DFT results

Formula; Symmetry; Case; Theory; Remark; Result
orthorhombic Y3Tl5; No. 63; relaxed using the r2SCAN functional, b the shortest axis and c the longest; LAK; -; "ρ₀λ product along a (constant mean free path approximation) 23.0 ×10⁻¹⁶ Ω m²; resistivity–mean free path product for transport along b, constant-λ approximation 25.0 ×10⁻¹⁶ Ω m²; ρλ along the c axis at constant λ 22.7 ×10⁻¹⁶ Ω m²; resistivity × mean free path (constant MFP, based on direction-averaged conductivity) 23.5 ×10⁻¹⁶ Ω m²"
SiHF2* dissociation to SiHF* + F* on Si-terminated RhSi(011), a MnP-type structure indexed with b < a < c; -; -; r2SCAN+rVV10//rev-vdW-DF2; the same calculation in rev-vdW-DF2 missed its lab check; transition-state energy relative to the adsorbed reactant 0.29 eV
bixbyite indium sesquioxide; No. 206; N atom occupying an O lattice site next to a missing In atom, charge +4, C1 symmetry, local vibrational mode: the highest of 6 found about its light atoms; DFT (r2SCAN); further local modes may be missing; "fraction of the mode's kinetic energy localized on the defect's N atom 0.71; fractional contribution to the kinetic energy of the mode from one oxygen atom located 1.23 Å from the defect nitrogen 0.17; fractional contribution to the kinetic energy of the mode from one oxygen atom located 1.24 Å from the defect nitrogen 0.12; tilt of the defect N atom's oscillation direction away from ⟨110⟩ 11 deg"
amorphous TiO2 with 4.1 OH/nm²; -; "MoCl5 adsorbed on a full inhibitor layer of acetic acid (bound by AcOH + OH* → C2H3O2* + H2O; 4.1 per nm²), less one molecule per cell,, A = 1.46 nm² per cell"; rev-vdW-DF2//r2SCAN+rVV10; "not checked against measurements; one patch of a glass that a learned potential made"; non-dissociative adsorption energy (negative if bound) -1.03 eV
glassy InGaZnO4; -; "In atom (bonded to 6 O; 3.46 Å from the defect) at interstitial H (charge -1; as H on metal; nearest metals Zn at 1.6 Å, In at 2.1 Å, Zn at 2.8 Å, In at 3.0 Å and Ga at 3.3 Å)"; DFT (r2SCAN); "such values missed their lab check, which had only other elements; a learned potential made the glass; usually not the lowest form at this charge; the sign means little, as η is near 1"; "nuclear quadrupole interaction constant C_Q(¹¹⁵In) 199 MHz; EFG asymmetry parameter η 0.98"
tetragonal Sr5Sn3; No. 140; r2SCAN-optimized geometry; r2SCAN + Boltzmann transport with a constant mean free path; "this method missed its lab check; the structure isn't fully relaxed; its Fermi surface is small, so slight doping could change this greatly; a component's sign depends on the scattering that is assumed"; "ordinary low-field Hall coefficient RH for B ∥ a at 295 K (negative for electrons) -189 ×10⁻¹⁰ m³/C; low-field ordinary Hall coeff. (295 K, B ∥ c, n-type negative) 29.6 ×10⁻¹⁰ m³/C; low-field ordinary Hall constant at 295 K, averaged over field directions (positive if hole-like) -116 ×10⁻¹⁰ m³/C"
otherwise H-terminated Si(001)-(2×1); -; "reaction SiH2Cl* → SiH* + HCl(g) (elimination from an adsorbed fragment; the group's Cl leaves with one of its own H atoms) at the two atoms of one dimer (Si-SiH2Cl and Si-H), A = 2.36 nm² per surface cell"; rev-vdW-DF2//r2SCAN+rVV10; not checked against measurements; "E_rxn to fully separated products 2.63 eV; surface reaction energy excluding product desorption 2.41 eV; desorption energy of the gaseous product 0.23 eV"
freestanding (100)-oriented monoclinic ZrO2 (P21/c) thin film with a thickness of 8 cation layers; -; pristine surface; PBEsol on r2SCAN+rVV10 geometries; not checked against measurements; "surface energy (mean of both faces) 1.60 J m-2; energy measured from that of the bulk P21/c monoclinic structure 345.4 meV per cation; absolute vacuum-level difference between the two surfaces 0.00 eV"
CH3C(CH)C(CH2)(CH3)O* dissociation to CH3C(C)C(CH2)(CH3)O* + H* at the (0001) surface of ruthenium; -; -; harmonic transition-state theory on RPBE//rev-vdW-DF2; -; "log10 k_fwd (s⁻¹) at 200 °C 12.9; log10 k_fwd (s⁻¹) at 300 °C 13.0; log10 k_fwd (s⁻¹) at 400 °C 13.1; log10 of the reverse rate constant in s⁻¹ at 300 °C, per site at unit coverages 7.5"
the fourth transition state in the aqueous cleavage of the Si-N bond of Si(NH2)3-NHSiH3 (a cluster model of silicon nitride) by HF2⁻ with NH4⁺; -; "3 further explicit waters, etchant at 1 mol/L, its parts already together, associative path; at this point: Si-N breaks"; B3LYP-D4/C-PCM; -; "r(Si–N_leaving) 2.811 Å; modulus of the imaginary frequency ωi 74 cm⁻¹"
gas-phase dissociative ionization e⁻ + Mo(NtBu)2(NH2)2 → Mo(NtBu)(NH2)2 + NtBu⁺ (rearranged) + 2 e⁻; -; -; ωB97M-V//ωB97X-D3(BJ); "not checked against measurements; a ground state's spin is unsure"; thermochemical onset at 0 K 10.70 eV
excess Mg atom in non-crystalline Cu50Ta50; -; largest interstitial voids as initial sites, relaxed, arithmetic mean over sites; DFT (r2SCAN); a learned potential made the glass; "electrons lost by Mg at the lowest-barrier hop's transition state (Bader analysis) 1.53 e; Bader atomic volume of Mg at the saddle point of the lowest-barrier jump 5.3 Å3; m_Mg at the transition state (TS) of the lowest-barrier hop 0.0 Bohr magnetons; first-neighbor distance of Mg at the saddle of the hop with the lowest activation energy 2.37 Å"
Ag; Fm-3m; Ru on Ag's site; DFT (r2SCAN); -; "on-site magnetic moment of the solute 1.6 Bohr magnetons; change in total magnetic moment due to the defect 1.5 Bohr magnetons"
non-crystalline In–Ga–Zn oxide with [In]:[Ga]:[Zn] = 4:1:1; -; "Zn atom (bonded to 5 O; to 4 O without the defect; 2.66 Å from the defect) at interstitial H (charge -1; as a hydroxyl; nearest metals In at 2.6 Å, In at 2.6 Å, Zn at 2.7 Å, In at 2.8 Å and In at 2.8 Å)"; HSE06 on r2SCAN geometries; "such values missed their lab check; a learned potential made the glass; metals trap two of the electrons, and in HSE06 such forms are almost never as stable as charge +1"; C_Q(⁶⁷Zn) 29.8 MHz
α-quartz SiO2; P3221; interstitial Pd; r2SCAN with HSE06 band edges; "a lower state may be missing; less sure for a partly filled d or f shell; the host's gap may be too narrow"; "(+/0) defect level above the top of the valence band 4.25 eV; (+/0) defect level below the bottom of the conduction band 3.54 eV; (0/-) defect level above the top of the valence band 6.67 eV; (0/-) defect level below the bottom of the conduction band 1.12 eV; (-/2-) defect level above the top of the valence band 6.96 eV; (-/2-) defect level below the bottom of the conduction band 0.84 eV"
amorphous Ga-Zn oxide (Ga:Zn = 5:1); -; "Ga atom (bonded to 5 O; to 4 O without the defect; 2.30 Å from the defect) at interstitial H (charge -1; as a hydroxyl; nearest metals Ga at 2.3 Å, Ga at 2.4 Å, Ga at 2.4 Å, Ga at 2.9 Å and Ga at 3.0 Å)"; HSE06 on r2SCAN geometries; "such values missed their lab check; a learned potential made the glass; metals trap two of the electrons, and in HSE06 such forms are almost never as stable as charge +1"; ⁷¹Ga NMR quadrupolar coupling parameter C_Q 12.8 MHz
P21/c Hf0.5Zr0.5O2 with 12.5% of the cations replaced by Lu and 12.5% by Ta; -; zero pressure, one Hf12Zr12Lu4Ta4O64 SQS; r2SCAN+rVV10; not checked against measurements; energy relative to the polar orthorhombic Pca2_1 phase -28.7 meV per formula unit
NH2/NH-terminated amorphous Si3N4 after structural rearrangement; -; one impact of a neutral 50 eV Ar atom, normal incidence, impact parameters 1.12 Å to N (4.2 Å deep) and 0.41 Å to Si (5.2 Å deep), slab at 0 K, depth measured from the topmost host atom, positive inward; r2SCAN molecular dynamics; "one trajectory, not a mean; a learned potential made the glass"; "potential energy gained by the system at time 0.8 fs -0.01 eV; potential energy gained by the system at time 5 fs 0.06 eV; potential energy gained by the system at time 9.2 fs 0.28 eV; potential energy gained by the system at time 13.4 fs 0.61 eV; potential energy gained by the system at time 17.6 fs 0.99 eV; potential energy gained by the system at time 21.9 fs 2.30 eV"
amorphous Al2O3 with 7.2 OH per nm²; -; "reaction C3H9Si* + H2 → C3H10Si + H* at a full inhibitor layer of chlorotrimethylsilane (bound by SiMe3Cl + H* → SiC3H9* + HCl; 2.7 per nm²), 1.11 nm² cell, gas at 10 Pa"; transition-state theory on rev-vdW-DF2//r2SCAN+rVV10; "r2SCAN+rVV10 missed its lab check on layers' densities and losses; one patch of a glass that a learned potential made; the slab has a lower form; with estimated vibrations"; "log₁₀ of the net reaction rate per surface site (s⁻¹) at 150 °C, side reactions ignored -25.1; log₁₀ of the net reaction rate per surface site (s⁻¹) at 250 °C, side reactions ignored -19.8; log₁₀ of the net reaction rate per surface site (s⁻¹) at 350 °C, side reactions ignored -16.2; log₁₀ of the net reaction rate per surface site (s⁻¹) at 450 °C, side reactions ignored -13.7"
Al; Fm-3m; coherent twin boundary on (111), under 2% compressive biaxial strain in the plane; DFT (r2SCAN); not checked against measurements; planar fault energy 66.8 mJ/m²
AlSb; F-43m; extrinsic stacking fault on (111), repeated every 46 Å; DFT (r2SCAN); not checked against measurements; calculated bandgap of the fault-free crystal 1.503 eV
a-In-Ga-O (cation ratio In:Ga = 3:1); -; O atom (neighbours Ga at 1.88 Å (which has 4 O), In at 2.16 Å (6 O), In at 2.25 Å (5 O), In at 2.25 Å (6 O)), quenched structure 3, no defects, broadening of 1 eV, energy axis shifted so the ZnO peak matches experiment; r2SCAN with a full core hole; "such values missed their lab check; a learned potential made the glass"; "onset energy of the oxygen K-edge NEXAFS spectrum at the 0.25 Mb level 532.11 eV; absorption-weighted mean photon energy ⟨E⟩ at the O K edge from 528 to 548 eV 538.61 eV; E_peak (O K-edge XAS, peak 1 of 3) 536.1 eV; O K-edge XAS peak position (peak 2 of 3) 538.5 eV; oxygen K-edge NEXAFS peak position (3rd peak out of 3) 547.1 eV"
Nb + Pt system (two neutral atoms in free space); -; Φ = V/VC, with VC the bare-nucleus Coulomb repulsion, lowest electronic state found; scalar-relativistic r2SCAN; not checked against measurements; "screening function at an interatomic distance of 0.8 Å 0.0117; screening function at an interatomic distance of 0.9 Å 0.00781; screening function at an interatomic distance of 1 Å 0.00523"
gaseous MoO2Cl2(AsH3); -; name: (arsine)dichlorodioxomolybdenum; ωB97M-V without VV10//ωB97X-D3(BJ); -; μ 3.81 D
a parallel bilayer of MgCl2 on H-MoTe2 sliding from AbA BcA to AbA CaB stacking; -; sites lettered from the bottom, anions in capitals, strained to a common lattice; HSE06-D3(BJ) on r2SCAN+rVV10 geometries; not checked against measurements; "change in the vacuum-to-vacuum electric potential difference, top minus bottom -0.9 mV; 2D switchable OOP polarization (half the absolute change in dipole moment per area) 0.004 pC/m"
rock-salt AlN with 18.8% Hf substitution and 6.25% compensating cation vacancies (both per cation site); -; zero pressure, one Al36Hf9N48 SQS; r2SCAN+rVV10; not checked against measurements; cell length a 4.173 Å
second transition state in the aqueous cleavage of the Si-O bond of Si(C2H5)(OH)2-OSiH3 (a cluster model of a low-k film or a silane's monolayer) by HF2⁻; -; "3 further explicit waters, etchant at 1 mol/L, associative path; at this point: Si-O breaks and H transfer"; ωB97M-V/SMD//B3LYP-D4; -; "Wiberg bond index of the Si–O bond to the leaving group 0.22; IAO partial charge of the central Si 1.83 e; partial charge on the leaving oxygen from intrinsic atomic orbital analysis -0.91 e"
amorphous In-Ga-Zn oxide (In:Ga:Zn = 1:3:2); -; "O atom (bonded to 2 In and 1 Ga; 3.47 Å from the defect) at interstitial H (charge +1; as a hydroxyl; nearest metals Ga at 2.4 Å, Ga at 2.5 Å, Ga at 2.5 Å, Ga at 2.7 Å and In at 3.2 Å)"; LAK on r2SCAN geometries; "such values missed their lab check; a learned potential made the glass"; electric quadrupole coupling constant C_Q of the O-17 nucleus 3.81 MHz
amorphous HfO2 with 6.7 OH per nm²; -; "tetrakis(tert-butoxo)hafnium adsorbed on a full inhibitor layer of acetic acid (bound by AcOH + OH* → C2H3O2* + H2O; 6.7 per nm²), less one molecule per cell,, 1.19 nm² cell, gas at 10 Pa"; transition-state theory on HSE06-D3(BJ)//r2SCAN+rVV10; "not checked against measurements; crowded by its periodic images; one patch of a glass that a learned potential made; with estimated vibrations"; log10 of the equilibrium fractional coverage by the intact molecule at 250 °C, ignoring reactions -8.0
anosovite-type tritantalum pentanitride; -; Ni interstitial; DD-RSH-CAM; this charge state isn't settled; d_min(Ni–N), q = +2 2.18 Å
an O vacancy near the interface of amorphous HfO2 on amorphous Al2O3; -; 3.0 Å into the amorphous HfO2 from interface 2, at a site bonded to 2 Hf; TASK; "one site in one model; a lower structure may be missing; the same calculation in HSE06 missed its lab check"; +2/+1 trap level above the valence band edge of amorphous HfO2 3.35 eV
the reaction cyclo[C(CHCH)CCCHCHCH]* + O* → cyclo[C(CHC)CCCHCHCH]* + OH* on Mo(321); -; -; r2SCAN+rVV10//rev-vdW-DF2; not checked against measurements; ΔE_rxn (species adsorbed separately) 0.29 eV